DFT results

Calculations on a surface O atom (bonded to H and Si, and to Nb of the adsorbate; donating an H bond to O; level with the adsorbate-free surface's top heavy atom) beside intact adsorbed Nb(OEt)5 on α-cristobalite SiO2(101) with 4.9 single silanols per nm² (coverage 0.61 per nm²) with r²SCAN ΔSCF on r²SCAN+rVV10 geometries (remark: its lab check passed, but had no case like this) yield an O 1s BE (vs. E_vac of the adsorbate-free surface, one-point calibration to experiment) of 538.79 eV, an O 1s BE shift from the substrate signal of 0.82 eV, an O 1s XPS shift due to initial-state effects, measured from the substrate's own peak of 0.75 eV and a screening component of the substrate-referenced oxygen 1s binding-energy shift of 0.07 eV. With HSE06 ΔSCF on r²SCAN+rVV10 geometries, we obtain for an O atom (in C3H8AlO2; bonded to C and Al; accepting an H bond from O) of the adsorbed product of the step O-AlMe(OiPr)* + H2O → O-Al(OH)(OiPr)* + CH4 (earlier: AlMe2(OiPr) monomer binds at O-H and loses Me as CH4) on (0001)-oriented α-Al2O3 with its surface hydroxylated to 15.3 bridging OH per nm² (coverage 0.73 per nm²) (remark: its lab check passed, but had no case like this; the product may have lower forms) an O 1s BE (vs. E_vac of the adsorbate-free surface, one-point calibration to experiment) of 534.83 eV and an O 1s BE shift from the substrate signal of 0.67 eV.